Ca2Rh3NiGa4 (P-4m2), neutral antisite Ga on the Rh sublattice (GaRh) (4-fold site), 30 atoms per supercell / DFT (r2SCAN) / mean radial displacement of the defect's first coordination shell (positive outward) 0.055 Å / maximum displacement of a host atom from its unrelaxed position 0.064 Å
SrCa4S5 (C2/m), neutral S vacancy (VS) (next to 5 Ca and 1 Sr), 30 atoms per supercell / DFT (r2SCAN) / mean radial displacement of the defect's first coordination shell (positive outward) -0.005 Å / maximum displacement of a host atom from its unrelaxed position 0.055 Å
ScPtIn2 (C2/m), neutral antisite Pt on the In sublattice (PtIn) (4-fold site), 32 atoms per supercell / DFT-PBEsol / mean radial displacement of the defect's first coordination shell (positive outward) -0.174 Å / maximum displacement of a host atom from its unrelaxed position 0.332 Å
YNiO3 (R-3c), neutral antisite Ni on the Y sublattice (NiY), 40 atoms per supercell / DFT (r2SCAN) (remark: doubtful: the cell's symmetry or starting geometry may have kept it from a lower structure) / mean radial displacement of the defect's first coordination shell (positive outward) -0.237 Å / maximum displacement of a host atom from its unrelaxed position 0.237 Å
HfTiC2 (P4/nmm), neutral Hf vacancy (VHf), 32 atoms per supercell / DFT (r2SCAN) / mean radial displacement of the defect's first coordination shell (positive outward) 0.068 Å / maximum displacement of a host atom from its unrelaxed position 0.127 Å
layered antiperovskite Li7O2Br3, neutral O vacancy (VO), 24 atoms per supercell / hybrid DFT (HSE06) / mean radial displacement of the defect's first coordination shell (positive outward) 0.118 Å / maximum displacement of a host atom from its unrelaxed position 0.249 Å
LaCu4Ga6 (P-6m2), neutral Cu vacancy (VCu) (9-fold site), 33 atoms per supercell / DFT (r2SCAN) / mean radial displacement of the defect's first coordination shell (positive outward) -0.094 Å / maximum displacement of a host atom from its unrelaxed position 0.177 Å
RhPtAl2 (Cmmm), neutral antisite Rh on the Al sublattice (RhAl), 32 atoms per supercell / DFT (r2SCAN) / mean radial displacement of the defect's first coordination shell (positive outward) 0.006 Å / maximum displacement of a host atom from its unrelaxed position 0.192 Å
InGa5N4As2 (Cm), neutral antisite N on the As sublattice (NAs) (next to 3 Ga and 1 In), 36 atoms per supercell / DFT (r2SCAN) / mean radial displacement of the defect's first coordination shell (positive outward) -0.309 Å / maximum displacement of a host atom from its unrelaxed position 0.349 Å
ScCuB (Cmcm), neutral B vacancy (VB), 30 atoms per supercell / DFT (r2SCAN) / mean radial displacement of the defect's first coordination shell (positive outward) 0.206 Å / maximum displacement of a host atom from its unrelaxed position 0.207 Å
HfZrCu2Sn4 (P4mm), neutral antisite Zr on the Cu sublattice (ZrCu), 32 atoms per supercell / DFT (r2SCAN) / mean radial displacement of the defect's first coordination shell (positive outward) 0.053 Å / maximum displacement of a host atom from its unrelaxed position 0.210 Å
Mg3Pt12Ge (P4/mmm), neutral antisite Ge on the Pt sublattice (GePt) (site 2 of 5), 32 atoms per supercell / DFT (r2SCAN) / mean radial displacement of the defect's first coordination shell (positive outward) -0.040 Å / maximum displacement of a host atom from its unrelaxed position 0.074 Å
Ti2MoCo9 (R3m), neutral Co vacancy (VCo) (site 2 of 3), 36 atoms per supercell / DFT (r2SCAN) / mean radial displacement of the defect's first coordination shell (positive outward) -0.029 Å / maximum displacement of a host atom from its unrelaxed position 0.151 Å
MgFe2 (P63/mmc), neutral Fe vacancy (VFe) (site 2 of 2), 36 atoms per supercell / DFT (r2SCAN) / mean radial displacement of the defect's first coordination shell (positive outward) -0.021 Å / maximum displacement of a host atom from its unrelaxed position 0.078 Å
Lu2Ge2O7 (C2/m), neutral Ge vacancy (VGe), 33 atoms per supercell / DFT (r2SCAN) / mean radial displacement of the defect's first coordination shell (positive outward) 0.143 Å / maximum displacement of a host atom from its unrelaxed position 0.453 Å
Rb2As2SSe3 (P1), neutral Se-on-S antisite, 32-atom cell / hybrid DFT (HSE06) / mean radial displacement of the defect's first coordination shell (positive outward) 0.072 Å / maximum displacement of a host atom from its unrelaxed position 0.158 Å
Ta6CrAlC4 (P-6m2), neutral Ta vacancy (VTa) (site 1 of 3), 48 atoms per supercell / DFT (r2SCAN) / mean radial displacement of the defect's first coordination shell (positive outward) 0.001 Å / maximum displacement of a host atom from its unrelaxed position 0.104 Å
CuGa2Te4 (P-42m), neutral Te vacancy (VTe), 28 atoms per supercell / DFT (r2SCAN) / mean radial displacement of the defect's first coordination shell (positive outward) 0.610 Å / maximum displacement of a host atom from its unrelaxed position 0.654 Å
YIr6Ge3Si (P-6m2), neutral Ge vacancy (VGe), 33 atoms per supercell / DFT (r2SCAN) / mean radial displacement of the defect's first coordination shell (positive outward) -0.031 Å / maximum displacement of a host atom from its unrelaxed position 0.237 Å
NbW2MoS8 (Pmm2), neutral W vacancy (VW) (site 1 of 2), 24 atoms per supercell / r2SCAN+D3(BJ) / mean radial displacement of the defect's first coordination shell (positive outward) 0.041 Å / maximum displacement of a host atom from its unrelaxed position 0.114 Å
In5GaP6 (Cm), neutral P vacancy (site 4 of 6), 36-atom cell / DFT (r2SCAN) / mean radial displacement of the defect's first coordination shell (positive outward) -0.107 Å / maximum displacement of a host atom from its unrelaxed position 0.699 Å
Pd4Au2Ag (P1), neutral Ag vacancy (VAg) (next to 2 Ag, 2 Au and 8 Pd), 28 atoms per supercell / DFT (r2SCAN) / mean radial displacement of the defect's first coordination shell (positive outward) -0.044 Å / maximum displacement of a host atom from its unrelaxed position 0.070 Å
LaPdNi3B (P6/mmm), neutral antisite Pd on the La sublattice (PdLa) (18-fold site), 36 atoms per supercell / DFT (r2SCAN) / mean radial displacement of the defect's first coordination shell (positive outward) -0.044 Å / maximum displacement of a host atom from its unrelaxed position 0.339 Å
Ca2PdH4 (I4/mmm), neutral Pd vacancy, 35-atom cell / DFT (r2SCAN) / mean radial displacement of the defect's first coordination shell (positive outward) -0.103 Å / maximum displacement of a host atom from its unrelaxed position 0.103 Å
TiPtNi3Al5 (P1), neutral Ni vacancy (VNi) (next to 8 Al and 4 Ni), 30 atoms per supercell / DFT (r2SCAN) / mean radial displacement of the defect's first coordination shell (positive outward) -0.017 Å / maximum displacement of a host atom from its unrelaxed position 0.144 Å
ZrNiCu4 (F-43m), neutral Ni-on-Cu antisite, 24-atom cell / DFT (r2SCAN) / mean radial displacement of the defect's first coordination shell (positive outward) -0.002 Å / maximum displacement of a host atom from its unrelaxed position 0.045 Å
MgTiZn2 (P4/mmm), neutral antisite Ti on the Zn sublattice (TiZn), 32 atoms per supercell / DFT (r2SCAN) / mean radial displacement of the defect's first coordination shell (positive outward) -0.015 Å / maximum displacement of a host atom from its unrelaxed position 0.095 Å
chalcocyanite (CuSO4), neutral Cu vacancy (VCu), 48 atoms per supercell / DFT (r2SCAN) (remark: not the ground state) / mean radial displacement of the defect's first coordination shell (positive outward) 0.122 Å / maximum displacement of a host atom from its unrelaxed position 0.220 Å
TaNb7AsP7 (P2), neutral Nb vacancy (VNb) (site 1 of 5), 32 atoms per supercell / DFT (r2SCAN) / mean radial displacement of the defect's first coordination shell (positive outward) -0.001 Å / maximum displacement of a host atom from its unrelaxed position 0.064 Å
Fr2PtH4 (I4/mmm), neutral Pt vacancy (VPt), 28 atoms per supercell / DFT (r2SCAN) / mean radial displacement of the defect's first coordination shell (positive outward) -0.664 Å / maximum displacement of a host atom from its unrelaxed position 0.664 Å
MgLa2Ge2 (P4/mbm), neutral antisite Ge on the Mg sublattice (GeMg), 30 atoms per supercell / DFT (r2SCAN) / mean radial displacement of the defect's first coordination shell (positive outward) 0.065 Å / maximum displacement of a host atom from its unrelaxed position 0.224 Å
PbB2ZrO6 (R-3), neutral B vacancy (VB), 30 atoms per supercell / hybrid DFT (HSE06) / mean radial displacement of the defect's first coordination shell (positive outward) 0.387 Å / maximum displacement of a host atom from its unrelaxed position 0.590 Å